Calculated properties

compound, case, theory, dTS(C–H) of the bond cleaved in the reaction [Å], lower limit on the imaginary-mode wavenumber at the TS [cm^-1], "ZPE correction to the transition-state energy, relative to the separated reactants [eV]"
"Ru(0001), with a quarter layer of O in hcp hollows (2×2)", "reaction RuCp2 → C10H9Ru* + H* (by C-H scission, on the surface's metal atoms; RuCp2 = bis(cyclopentadienyl)ruthenium), 1.01 nm² cell", r2SCAN+rVV10, 1.64, 786, -0.19